Crystal  Symmetry  System  Method  Remark  Seebeck coefficient at 300 K and a carrier concentration of 1e+18 cm⁻³ [uV/K]  Seebeck coefficient at 300 K and a carrier concentration of 1e+19 cm⁻³ [uV/K]  Seebeck coefficient at 300 K and a carrier concentration of 1e+20 cm⁻³ [uV/K]  Seebeck coefficient at 300 K and a carrier concentration of 1e+21 cm⁻³ [uV/K]
rhombohedral thallous oxide (Tl2O)  R-3m, #166  conduction-band electrons  HSE06+SOC  -  -450  -255  -91  -27
monoclinic Ba2SrIn2As4  C2/m, #12  free holes  r2SCAN+SOC  The undoped crystal's own electrons and holes change the coefficient by 10 μV/K or more up to 10¹⁸ per cm³ at 600 K and up to 10¹⁹ at 900 K, and the second set's often at heavier doping and lower temperature too. Those values, of which some even have their sign reversed, hang on the gap, and on giving electrons and holes the same relaxation time. r2SCAN usually makes a gap too narrow. HSE06 gives these bands a gap of 0.73 eV  508  310  127  45
orthorhombic Ba2HfO4  Pbam, #55  conduction-band electrons  r2SCAN+SOC  -  -441  -248  -89  -24
Y2WO6  P2/c  electrons  HSE06+SOC  The electrons are so heavy that they may hop rather than move in bands, which the calculation assumes  -758  -560  -362  -166
triclinic ordered Sb2Se0.75S2.25  P-1, #2  conduction-band electrons  HSE  -  -518  -322  -140  -16
tetragonal Cs2YbCl4  I4/mmm, #139  free holes  r2SCAN+SOC  The undoped crystal's own electrons and holes change the coefficient by 10 μV/K or more up to 10¹⁹ per cm³ at 300 K, up to 10²¹ at 600 K and up to 10²¹ at 900 K, and the second set's often at heavier doping and lower temperature too. Those values, of which some even have their sign reversed, hang on the gap, and on giving electrons and holes the same relaxation time. r2SCAN usually makes a gap too narrow. HSE06 gives these bands a gap of 2.19 eV; The holes are so heavy that they may hop rather than move in bands, which the calculation assumes  -462  456  448  251
orthorhombic Ba2ZnS3  Pnma, #62  conduction-band electrons  r2SCAN+SOC  -  -443  -250  -92  -28
cubic ordered Mg0.75Hg0.25Se  P-43m, #215  free holes  HSE06+SOC  -  572  375  189  68
tetragonal TlSn2Br5  I4/mcm, #140  conduction-band electrons  HSE06+SOC  -  -492  -294  -107  -44
rhombohedral BiMgO3  R3, #146  free holes  r2SCAN+SOC  The undoped crystal's own electrons and holes change the coefficient by 10 μV/K or more up to 10¹⁸ per cm³ at 900 K, and the second set's often at heavier doping and lower temperature too. Those values hang on the gap, and on giving electrons and holes the same relaxation time. r2SCAN usually makes a gap too narrow. HSE06 gives these bands a gap of 1.97 eV  697  499  301  108
rock-salt barium sulphide  -  free holes  r2SCAN+SOC  -  624  429  251  126
monoclinic Ba2CaUO6  P2_1/c, #14  conduction-band electrons  HSE06+SOC  The electrons are so heavy that they may hop rather than move in bands, which the calculation assumes  -815  -617  -418  -214